Calculated properties

Compound	Symmetry	Method	Energy of mixing ΔE_mix (reference states: Fe₂AgAl₃ and Mn₂AgAl₃, both in space group P4/mmm) [meV per atom]	Poisson's ratio (Voigt–Reuss–Hill average)	Isotropic aggregate VP [km s⁻¹]	Polycrystalline shear wave velocity [km s⁻¹]	θD from the mean sound velocity [K]
MnFe3Ag2Al6	I4mm	DFT (PBEsol)	1.788	0.279	6.229	3.448	484.9
Al₃AgFeMn	I4/mmm	DFT (PBEsol)	17.42	0.331	5.821	2.927	412.9